| formula | case | theory | remark | dissociation energy at 0 K [eV] |
|---|---|---|---|---|
| Cl loss from RhCl4⁺ to give RhCl3⁺ in the gas phase | - | ωB97M-V//ωB97X-D3(BJ) | not checked against measurements; a ground state's spin is unsure | 2.09 |
| gas-phase dissociation MoCl5(OMe2)⁺ → MoCl4(OMe2)⁺ + Cl | - | ωB97M-V//ωB97X-D3(BJ) | not checked against measurements; far from the other functionals | 1.04 |
| gas-phase dissociation SbEtCl2⁻ → SbEtCl⁻ + Cl | - | ωB97M-V//ωB97X-D3(BJ) | not checked against measurements | 3.62 |
| gas-phase dissociation Mg(NH2)(NEt2)⁻ → Mg(NH2)⁻ + NEt2 | - | ωB97M-V//ωB97X-D3(BJ) | not checked against measurements | 2.04 |
| gas-phase dissociation Pd(OAc)⁻ (rearranged) → Pd + OAc⁻ | - | ωB97M-V//ωB97X-D3(BJ) | not checked against measurements | 0.92 |
| SiH2Cl⁻ formation by gas-phase elimination of atomic Cl from SiH2Cl2⁻ | - | ωB97M-V//ωB97X-D3(BJ) | not checked against measurements | 3.10 |
| gas-phase dissociation Mo(iPr)F5⁺ (in loosely held pieces) → MoF5⁺ + iPr | - | ωB97M-V//ωB97X-D3(BJ) | not checked against measurements; DFT may falsely share the charge between the ion's pieces | 3.50 |
| ScCl⁻ formation by gas-phase elimination of atomic Cl from ScCl2⁻ | - | ωB97M-V//ωB97X-D3(BJ) | not checked against measurements | 5.44 |
| gas-phase dissociation SeCl(NEtMe)⁺ → Se(NEtMe) + Cl⁺ | - | ωB97M-V//ωB97X-D3(BJ) | not checked against measurements; the ion is at best metastable | 7.50 |
| the gas-phase dissociation ZrF3⁺ → ZrF2 + F⁺ | - | ωB97M-V//ωB97X-D3(BJ) | not checked against measurements; a ground state's spin is unsure | 16.48 |
| cleavage of free GeI3⁺ into GeI2 and I with the charge retained on the I fragment | - | ωB97M-V//ωB97X-D3(BJ) | not checked against measurements | 3.63 |
| gas-phase dissociation MoCl3(NEtMe)⁻ → MoCl2(NEtMe)⁻ + Cl | - | ωB97M-V//ωB97X-D3(BJ) | not checked against measurements | 4.27 |
| IrF(NH2)⁺ → IrF⁺ + NH2 (gas phase) | - | ωB97M-V//ωB97X-D3(BJ) | not checked against measurements | 3.92 |
| the gas-phase dissociation 4-MeOC6H4NH2⁺ → C6H6NO (SMILES Nc1ccc([O])cc1) + CH3⁺ | parent molecule: 4-methoxyaniline | ωB97M-V//ωB97X-D3(BJ) | not checked against measurements | 5.20 |
| gas-phase dissociation ZnCl2(py)⁺ → ZnCl2⁺ + pyridine | py: pyridine | ωB97M-V//ωB97X-D3(BJ) | not checked against measurements | 3.27 |
| unimolecular decomposition RuCl2Br2⁻ → Cl⁻ + RuClBr2 in vacuum | - | ωB97M-V//ωB97X-D3(BJ) | not checked against measurements | 2.98 |